PdNi (space group P-3m1, No. 164); MEAM (force field); lowest optical phonon at the zone centre (negative if imaginary): 67.49 cm⁻¹
LaNO4 (space group I4_1/amd, No. 141); MACE-MPA-0 (machine-learned potential); lowest optical phonon at the zone centre (negative if imaginary): 105.7 cm⁻¹
Ni2MnFe (space group P4/mmm); PET-OMat-S (machine-learned potential); lowest optical phonon at the zone centre (negative if imaginary): 147.9 cm⁻¹
Li2LuBiS4 (space group C2/m, No. 12); DFT (PBEsol); lowest optical phonon at the zone centre (negative if imaginary): 60.43 cm⁻¹
BiSbSe2Te (space group R3m, No. 160); PET-OMAD-S+D3(BJ) (machine-learned potential); lowest optical phonon at the zone centre (negative if imaginary): 53.34 cm⁻¹
MgPb4SnS6 (space group P2/m, No. 10); SevenNet-l3i5 (machine-learned potential); lowest optical phonon at the zone centre (negative if imaginary): 28.23 cm⁻¹
TiVCo2Si2 (space group P21/m); MACE-MPA-0 (machine-learned potential); lowest optical phonon at the zone centre (negative if imaginary): 118.0 cm⁻¹
CdZn4S4Te (space group R3m); DFT (PBE); lowest optical phonon at the zone centre (negative if imaginary): 31.24 cm⁻¹
CoNiGeSi (space group P21); PET-OMat-S (machine-learned potential); lowest optical phonon at the zone centre (negative if imaginary): 125.6 cm⁻¹
NbW2Si6 (space group Fmmm); PET-OMAD-S (machine-learned potential); lowest optical phonon at the zone centre (negative if imaginary): 134.9 cm⁻¹
TaNb2Ru9 (space group P-3m1, No. 164); MACE-MPA-0 (machine-learned potential); lowest optical phonon at the zone centre (negative if imaginary): 48.60 cm⁻¹
In2TeSe (space group P4/mmm, No. 123); DFT (PBE); lowest optical phonon at the zone centre (negative if imaginary): -40.65 cm⁻¹